Simulation summary

We ran r²SCAN on NaTaS$_3$ (No. 12) and found that its formation energy per atom is -1.20 eV atom⁻¹. When a (0001)-oriented Re$_5$Os$_3$Pd$_4$ surface (No. 156) is calculated with r²SCAN, the E$_{surf}$ is 1.48 J/m². When UPt$_2$Al$_2$ (No. 67) is calculated with r²SCAN, the max. atomic moment is 2.51 Bohr magnetons, the spontaneous magnetization is 0.00 T, the modulus of the electron spin polarization P(E$_F$) is 0.0 % and the energy of the lowest non-ferromagnetic order relative to the ferromagnetic state is -57 meV per magnetic atom. When TlAgCd$_2$S$_4$ (No. 82) is calculated with r²SCAN+rVV10, the calculated density is 5.49 g/cm^3, the energy relative to competing phases is 20 meV atom⁻¹ and the cohesive energy is 3.05 eV atom⁻¹. We ran r²SCAN on CrB-type LuGa and found that its calculated density is 9.24 g/cm^3, its energy relative to competing phases is -55 meV atom⁻¹, its cohesive energy is 4.27 eV atom⁻¹ and its N(E$_F$) is 0.54 per eV per atom. When Fe$_2$CrGe (No. 139) is calculated with GGA-PBE, the volume per atom is 11.6 Å^3/atom. We ran r²SCANh on RhSbO$_4$ (No. 109) and found that its volume per atom is 11.0 Å^3/atom. We ran r²SCAN on cesium hexafluorogermanate (Cs$_2$GeF$_6$) (No. 225) and found that its calculated density is 4.15 g/cm^3, its energy relative to competing phases is -65 meV atom⁻¹ and its cohesive energy is 4.19 eV atom⁻¹. Experiment gives it a density of 4.1 g/cm³ (298 K).